Y2FeAl4Ga2 (I4/mmm) | HSE06 (remark: doubtful) | atomic volume: 18.5 Å³/atom
Ti<sub>2</sub>CrRh (P4/mmm) | PBEsol | atomic volume: 13.8 Å³/atom
TiCoGe (Pnma) | r²SCAN | atomic volume: 13.6 Å³/atom
MnFeAl<sub>2</sub> (I-4m2) | MACE-MPA-0 (machine-learned potential) | atomic volume: 13.1 Å³/atom
YPt<sub>2</sub>Ge<sub>2</sub> (P4/nmm) | PBEsol | atomic volume: 18.1 Å³/atom
PbCd<sub>2</sub>ZnSe<sub>4</sub> (Cm) | HSE06 | atomic volume: 29.2 Å³/atom
Cr2Ga (I4/mmm) | r²SCAN | atomic volume: 12.2 Å³/atom
IrIn<sub>3</sub> (Pnma) | PBEsol | atomic volume: 20.5 Å³/atom
NbTi<sub>2</sub>Te<sub>6</sub> (C2/m) | r2SCAN+rVV10 | atomic volume: 28.0 Å³/atom
CsRb<sub>2</sub>Au<sub>3</sub>SbAs (R3m) | PBEsol | atomic volume: 31.5 Å³/atom
RuPd5GeSi2 (Amm2) | PBEsol | atomic volume: 14.2 Å³/atom
Sr<sub>2</sub>CaAg<sub>3</sub> (P-3m1) | PET-OMAD-S (machine-learned potential) | atomic volume: 27.0 Å³/atom